First-principles data

Rb2AgSbCl6 [Fm-3m]
functional: r²SCAN+rVV10
E_form: -1.52 eV/atom

Cl2InRhSe2 [P2_1/m]
functional: r²SCAN+rVV10
E_form: -0.87 eV/atom

N2OZr3 [P-3m1]
functional: r2SCAN
E_form: -2.14 eV/atom

Ga8P6Se2S [C2221]
functional: HSE06
E_form: -0.58 eV/atom